{"formula": "Mo2 Nb1 Se8 Ta1", "case": "2D form", "xc": "PBEsol", "vacuum work function [eV]": 5.52}
{"formula": "rock-salt YN", "sg": "Fm-3m", "case": "(110) surface, 15.6 Å film", "xc": "vdW-DF-C09", "vacuum work function [eV]": 2.45}